bare TiN(100), one impact of a neutral 25 eV Kr atom, incident along the normal, aimed at a point 0.1 Å from the highest Ti atom, on a line that passes 0.10 Å from Ti 0.2 Å below the top and 0.10 Å from N 2.2 Å below the top, slab at 0 K, at the moment of the greatest force on the projectile / RPBE on r2SCAN geometries (remark: not checked against measurements; one trajectory, not a mean) / potential energy with respect to the substrate at rest and the projectile at infinite separation 12.53 eV
the reaction TiCpCl3(g) + 7/6 Si3H8(g) → TiSi2(s) + 3/2 SiCl2(g) + 5/2 C2H4(g) + 13/6 H2(g) / rev-vdW-DF2 (remark: this method missed its lab check, putting depositions too far uphill) / electronic reaction energy ΔE_r 2.18 eV / Gibbs reaction energy at 200 °C, all gases at 1 bar each -0.20 eV / Gibbs reaction energy at 300 °C, all gases at 1 bar each -0.70 eV / Gibbs reaction energy at 400 °C, all gases at 1 bar each -1.20 eV
amorphous In-Zn-O with In:Zn = 2:1, O atom (neighbours In at 2.13 Å (which has 4 O), In at 2.14 Å (5 O), In at 2.19 Å (6 O), In at 2.23 Å (6 O); 3.53 Å from the defect) at an O vacancy holding one H (charge 0; as H on metal; the missing O was bonded to 2 In and 1 Zn; nearest metals In at 2.1 Å, In at 2.2 Å, Zn at 2.8 Å, In at 3.5 Å and Zn at 3.7 Å) / DFT-r2SCAN (remark: a learned potential made the glass; it may ionize in a larger cell; this form is never the stable one in HSE06) / s-projected atomic spin population (PAW sphere) 0.006 electrons / p component of the local spin magnetization in the PAW sphere 0.053 electrons
initially bare surface of amorphous Al2O3 with sulfur replacing 0.9 oxygen atoms per square nanometer, reaction O(surface) + H2S(g) → S(surface) + H2O(g), in-plane supercell area: 1.11 nm2 / RPBE//r2SCAN+rVV10 (remark: not checked against measurements; one patch of a glass that a learned potential made) / coverage-averaged reaction energy, 0 → this coverage 0.19 eV
amorphous InGaZnO_x (In/Ga/Zn molar ratio 2/1/2), O atom (bonded to 2 In, 1 Ga and 1 Zn; 3.51 Å from the defect) at interstitial H (charge -1; as a hydroxyl; nearest metals Zn at 2.5 Å, In at 2.8 Å, In at 3.0 Å, In at 3.1 Å and Zn at 3.2 Å) / HSE06 on r2SCAN geometries (remark: such values missed their lab check; a learned potential made the glass; metals trap two of the electrons, and in HSE06 such forms are almost never as stable as charge +1) / C_Q (e²qQ/h) of ¹⁷O -1.91 MHz
gas-phase ligand exchange Ir(acac)(CO)2 + Zn(C2H5)2 → Ir(C2H5)(CO)2 + Zn(C2H5)(acac), acac: acetylacetonate / r2SCAN-D4 on a saddle from the learned potential OrbMol-v2 (remark: not checked against measurements; DFT didn't confirm this saddle) / relative electronic energy ΔE of the singlet TS (separated reactants as zero) -20.8 kJ mol⁻¹
wurtzite aluminum nitride, Sb replacing N (SbN), charge -1, spin 1/2, about Cs symmetry, nucleus: Al with 3 N at 1.92 to 1.93 Å, 1 Sb at 2.41 Å and 2 Al at 2.61 to 2.63 Å, with the most spin / r2SCAN on HSE06 geometries (remark: the isotropic part lacks core polarization) / a_iso(²⁷Al) 318 MHz / ²⁷Al dipolar hyperfine coupling b (A_∥ = a_iso + 2b) 29.4 MHz
polar orthorhombic (Pca21) HfO2 with Y on 12.5% of the cation sites and W on 6.25% of the cation sites, stress-free, one quasi-random Hf26Y4W2O64 cell, uniform polarization reversal with oxygen crossing the cation planes, through Pbcm / DFT-r2SCAN (remark: the same calculation in r2SCAN+rVV10 missed its lab check; real films switch at far lower fields) / intrinsic coercive field for forward switching, from the steepest slope of the energy path 22.1 MV/cm / E_c (intrinsic, max. path slope, backward) 23.6 MV/cm
vapor-phase conversion of MoBr4 and SiH2Cl2 into MoHBr3 and SiHBrCl2 by exchange of ligands / PBE0-D3(BJ)//ωB97X-D3(BJ) (remark: not checked against measurements; part of the path wasn't followed, so the barrier may be higher) / ΔH‡ at 298 K, triplet, vs. separated reactants 76.1 kJ mol⁻¹
amorphous InGaZnO_x (In/Ga/Zn molar ratio 5/1/3), Ga atom (bonded to 5 O; 3.63 Å from the defect) at interstitial H (charge +1; as a hydroxyl; nearest metals Zn at 2.3 Å, Zn at 2.4 Å, Zn at 2.6 Å, In at 2.8 Å and Zn at 3.0 Å) / DFT-r2SCAN (remark: not checked against measurements; a learned potential made the glass; without the cell's charged background, about 0.2 eV higher per unit of positive charge; with the core hole its sign may differ) / initial-state ΔBE(Ga 1s) vs. the Ga mean in the defect-free film -0.30 eV / Ga 1s binding energy shift in the initial-state approximation, relative to the same atom without the defect -0.03 eV
the reaction SiHCl3* → SiCl3* + H* on Si-terminated PtSi(011) (axes b < a < c) precovered with 3.8 CH3 per nm², 1.58 nm² cell / r2SCAN+rVV10//rev-vdW-DF2 (remark: the same calculation in rev-vdW-DF2 missed its lab check on clean surfaces' barriers) / activation barrier relative to the adsorbed reactant 0.21 eV / TS energy vs. gas-phase reactant -0.30 eV / E_TS(covered) − E_TS(clean), both relative to the gas phase -0.18 eV
reaction Si3H8* + F* -> SiH3SiH2SiH2* + HF* on silicon-terminated Mo3Si(110) precovered with 14.8 F/nm², periodic surface cell of 1.35 square nanometres / optB88-vdW//rev-vdW-DF2 (remark: the same calculation in rev-vdW-DF2 missed its lab check on clean surfaces' barriers; the layer has a lower arrangement that the search missed; the barrier may be too high, as the path starts above the reactants' lowest state; the surface itself rearranges; the layer rearranges into a higher form than its reference, and a lower one may exist; may include a further rebuilding of the surface; it binds differently on the clean surface) / E_TS(covered) − E_TS(clean), both relative to the gas phase 2.84 eV